Calculated properties

binary-encounter-Bethe (BEB) theory on G0W0 levels//ωB97X-D3(BJ) predicts that gaseous Si(O)H2 (name: dihydridooxosilicon) (remark: not checked against measurements) has a total ionisation cross section σ_ion for 12 eV electrons of 0.0835 Å², a total ionisation cross section σ_ion for 15 eV electrons of 0.680 Å², a total ionisation cross section σ_ion for 20 eV electrons of 1.96 Å², a total ionisation cross section σ_ion for 30 eV electrons of 3.81 Å², a total ionisation cross section σ_ion for 50 eV electrons of 5.28 Å² and a total ionisation cross section σ_ion for 70 eV electrons of 5.60 Å². binary-encounter-Bethe (BEB) theory on G0W0 levels//ωB97X-D3(BJ) gives gaseous NHSiMe3 (name: trimethylsilylaminyl radical) (remark: not checked against measurements) a total ionisation cross section σ_ion for 12 eV electrons of 0.361 Å², a total ionisation cross section σ_ion for 15 eV electrons of 1.76 Å², a total ionisation cross section σ_ion for 20 eV electrons of 5.42 Å², a total ionisation cross section σ_ion for 30 eV electrons of 10.5 Å², a total ionisation cross section σ_ion for 50 eV electrons of 14.5 Å² and a total ionisation cross section σ_ion for 70 eV electrons of 15.2 Å². binary-encounter-Bethe (BEB) theory on G0W0 levels//ωB97X-D3(BJ) predicts that gaseous HfCl3(NH2) (name: amidotrichlorohafnium) (remark: not checked against measurements) has a total ionisation cross section σ_ion for 12 eV electrons of 0.160 Å², a total ionisation cross section σ_ion for 15 eV electrons of 2.40 Å², a total ionisation cross section σ_ion for 20 eV electrons of 6.63 Å², a total ionisation cross section σ_ion for 30 eV electrons of 12.0 Å², a total ionisation cross section σ_ion for 50 eV electrons of 16.2 Å² and a total ionisation cross section σ_ion for 70 eV electrons of 16.9 Å². binary-encounter-Bethe (BEB) theory on G0W0 levels//ωB97X-D3(BJ) gives gaseous RhHCl2 (name: dichlorohydridorhodium) (remark: not checked against measurements; a ground state's spin is unsure) a total ionisation cross section σ_ion for 12 eV electrons of 0.296 Å², a total ionisation cross section σ_ion for 15 eV electrons of 2.01 Å², a total ionisation cross section σ_ion for 20 eV electrons of 5.13 Å², a total ionisation cross section σ_ion for 30 eV electrons of 9.10 Å², a total ionisation cross section σ_ion for 50 eV electrons of 12.2 Å² and a total ionisation cross section σ_ion for 70 eV electrons of 12.8 Å². binary-encounter-Bethe (BEB) theory on G0W0 levels//ωB97X-D3(BJ) predicts that gaseous NCl (name: nitrogen monochloride) (remark: not checked against measurements) has a total ionisation cross section σ_ion for 12 eV electrons of 0.0630 Å², a total ionisation cross section σ_ion for 15 eV electrons of 0.398 Å², a total ionisation cross section σ_ion for 20 eV electrons of 1.46 Å², a total ionisation cross section σ_ion for 30 eV electrons of 3.05 Å², a total ionisation cross section σ_ion for 50 eV electrons of 4.47 Å² and a total ionisation cross section σ_ion for 70 eV electrons of 4.83 Å². binary-encounter-Bethe (BEB) theory on G0W0 levels//ωB97X-D3(BJ) gives gaseous SOF3 (name: trifluorooxosulfur) (remark: not checked against measurements) a total ionisation cross section σ_ion for 12 eV electrons of 0.00607 Å², a total ionisation cross section σ_ion for 15 eV electrons of 0.131 Å², a total ionisation cross section σ_ion for 20 eV electrons of 0.991 Å², a total ionisation cross section σ_ion for 30 eV electrons of 3.25 Å², a total ionisation cross section σ_ion for 50 eV electrons of 5.84 Å² and a total ionisation cross section σ_ion for 70 eV electrons of 6.95 Å². binary-encounter-Bethe (BEB) theory on G0W0 levels//ωB97X-D3(BJ) gives gaseous AlBr3(C2H4) (name: tribromo(ethylene)aluminium) (remark: not checked against measurements) a total ionisation cross section σ_ion for 12 eV electrons of 1.00 Å², a total ionisation cross section σ_ion for 15 eV electrons of 4.31 Å², a total ionisation cross section σ_ion for 20 eV electrons of 9.56 Å², a total ionisation cross section σ_ion for 30 eV electrons of 16.1 Å², a total ionisation cross section σ_ion for 50 eV electrons of 20.5 Å² and a total ionisation cross section σ_ion for 70 eV electrons of 20.8 Å². binary-encounter-Bethe (BEB) theory on G0W0 levels//ωB97X-D3(BJ) gives gaseous SeO2(OH) (name: hydroxodioxoselenium) (remark: not checked against measurements) a total ionisation cross section σ_ion for 12 eV electrons of 0.0268 Å², a total ionisation cross section σ_ion for 15 eV electrons of 0.589 Å², a total ionisation cross section σ_ion for 20 eV electrons of 2.14 Å², a total ionisation cross section σ_ion for 30 eV electrons of 4.69 Å², a total ionisation cross section σ_ion for 50 eV electrons of 7.23 Å² and a total ionisation cross section σ_ion for 70 eV electrons of 8.07 Å². binary-encounter-Bethe (BEB) theory on G0W0 levels//ωB97X-D3(BJ) predicts that gaseous InF3(py) (name: trifluoro(pyridine)indium) (remark: not checked against measurements) has a total ionisation cross section σ_ion for 12 eV electrons of 0.0931 Å², a total ionisation cross section σ_ion for 15 eV electrons of 1.29 Å², a total ionisation cross section σ_ion for 20 eV electrons of 4.77 Å², a total ionisation cross section σ_ion for 30 eV electrons of 10.7 Å², a total ionisation cross section σ_ion for 50 eV electrons of 16.9 Å² and a total ionisation cross section σ_ion for 70 eV electrons of 19.0 Å².